First-principles data

AlLiGeSe₄ [I4̄, No. 82] by HSE06 => calculated least direct gap 3.27 eV, calculated band gap with spin-orbit coupling 2.66 eV
WIn₆O₁₂ [R3̄, No. 148] by r2SCANh => formation energy -1.94 eV per atom
MnErGe(210) surface [Pnma, No. 62] by r²SCAN => surface energy 1.29 J/m²
A15 IrTi₃(100) surface by r2SCAN+rVV10 => surface energy 2.52 J/m²
Heusler Co2NbAl [Fm-3m], pair: Al Nb by PET-OMATPES scaled to r2SCAN, in a cluster expansion on structures that the potential relaxed and DFT didn't => share of antisites at 1000 K by a learned potential's cluster expansion, scaled to DFT 0.0 %, ordering energy by a learned potential's cluster expansion, scaled to DFT 136 meV per atom
WZn₂O₄ [C2/c, No. 15], phosphorus-for-oxygen substitution by the study of a defect (r2SCAN, against HSE06's band edges) => defect's formation energy in mid-gap, under the growth that favours it 2.31 eV, defect's formation energy in mid-gap on its cheapest site, under the growth that favours it 2.31 eV
InScO₃ [R3c, No. 161] by HSE06 => volume 12.2 Å³ per atom
CdTl₂Br₂Cl₂(001) surface [Ama2, No. 40] by r2SCAN+rVV10 => surface energy 0.26 J/m²
Ta₁₁CaN₁₂ [R32, No. 155] by r²SCAN => calculated band gap 0.00 eV
Ruddlesden-Popper Ti₂Ca₃O₇, iron-for-titanium substitution by the study of a defect (r2SCAN, against HSE06's band edges) => defect's formation energy in mid-gap, under the growth that favours it 0.36 eV
AlZr₃C₂ MAX phase by r²SCAN => formation energy -0.85 eV per atom
Cr₂Mg₂₈AgCaO₃₂ [Fmm2, No. 42] by HSE06 => calculated band gap 2.43 eV
TaTi₄N₄ [I4/m, No. 87], boron interstitial by r²SCAN => binding energy of one added B atom 1.06 eV, volume that one added B atom takes up 4.8 Å³, change of the cell's net moment with one B atom added 0.00 μB
Heusler SnNi₂Sc(111) surface [Fm3̄m, No. 225], no spin by r²SCAN => surface energy 1.60 J/m²
Zn₂SrTe₃ [Cc, No. 9] by a fit to the RPA's screening (on r2SCAN's bands) => inverse range of the screening 1.15 Å⁻¹
ordered BeGeAs₀.₅P₁.₅ [C2, No. 5], sodium interstitial by a hydrogen-like model (on r2SCAN's band mass) (remark: a hydrogen-like estimate) => defect's donor level by DD-RSH-CAM, below the conduction-band bottom 0.04 eV, defect's deepest level by DD-RSH-CAM, from the nearer band edge 0.04 eV
Pb₃GeO₅(101) surface [P2₁, No. 4] by r²SCAN => adsorption energy of H2O on a metal or metalloid ion -0.72 eV, adsorption energy of NH3 on a metal or metalloid ion -0.65 eV, adsorption energy of H2O on a metal or metalloid ion less that of NH3 -0.08 eV
Th2In [I4/mcm] by r2SCAN+rVV10 => volume 30.4 Å³ per atom
ordered CuTe₀.₂₅S₀.₇₅ [Pmn2₁, No. 31] by r2SCAN+rVV10, with faces that a learned potential relaxed and DFT didn't => formation energy of a 5 nm particle, from slabs that a learned potential relaxed and DFT didn't -0.137 eV per atom
ordered Mg₀.₂₅Cd₀.₂₅Zn₀.₅Te [I4̄2m, No. 121] by r2SCAN+rVV10 => elongation of the equilibrium shape 1, flatness of the equilibrium shape 1.025, share of the equilibrium shape on its main form of face 63 %, mean surface energy of the equilibrium shape 0.42 J/m², formation energy of a 5 nm particle -0.531 eV per atom, sphericity of the equilibrium shape 0.91
PdGdRbO₃ [C2/m, No. 12] by r²SCAN (remark: the magnetic order is undecided) => largest atomic moment 6.85 μB, magnetisation 0.85 T, lead of parallel spins over the best other order -2 meV per magnetic atom
Al₂CoMn₂B₂ [Cmmm, No. 65] by r²SCAN => calculated band gap 0.00 eV
SnGa₂Te [I4̄2d, No. 122] by HSE06 with spin-orbit coupling where it matters, at 300 K => density-of-states mass of the holes in HSE06 0.50 mₑ
β-tungsten oxide (W₁₀O₂₉) by r2SCAN+U (remark: the magnetic order is undecided) => largest atomic moment 0.08 μB, magnetisation 0.01 T, size of the spin polarisation at Fermi level 7 %